When SnSi2 [Imma, no. 74] is calculated with DFT (PBE), the volume is 24.8 Å³/atom.
When the neutral point defect V_Te (site 4 of 4) in Bi3Te2Se [P3m1, no. 156] (supercell size: 36 atoms) is calculated with HSE06@PBE (remark: doubtful: the step to a band edge, which was taken from another method's bands, may not hold here), the calculated widest gap near the Fermi level is 0.355 eV and the calculated gap between filled and empty levels is 0.355 eV.
We ran DFT (r2SCAN) on the neutral point defect V_Be in Be2Ir4GaAl [R-3m, no. 166] (supercell size: 32 atoms) and found that its density of states within about 0.4 eV of the Fermi level is 0.401 states/eV per atom.
We ran TPSS on Mg2SnSiN4 [I-4, no. 82] and found that its mean electron effective mass is 0.25 m_e.
When a (10-11)-oriented GeBi2S2Te2 surface [R-3m, no. 166] (10.6 Å slab) is calculated with DFT (r2SCAN), the ionization energy is 4.75 eV.
We ran PET-OMat-S (machine-learned potential) on Tl2VCS [P-6m2, no. 187] (remark: without LO-TO splitting) and found that its highest zone-center phonon frequency is 479 cm-1.
When a slab model of the (110) surface of TiN (thickness: approx. 9 Å) is calculated with revPBE, the density of states within about 0.2 eV of the Fermi level is 0.404 states/eV per atom.
We ran DFT (PBEsol) on a slab model of the (0001) surface of CO2 (approximately 8 Å thick, with S on the outermost O sites) and found that its mean distance to the nearest neighbour is 1.411 Å, its height between the outermost atoms is 8.876 Å and its distance from a replaced site to the nearest atom of the rest of the film is 1.599 Å.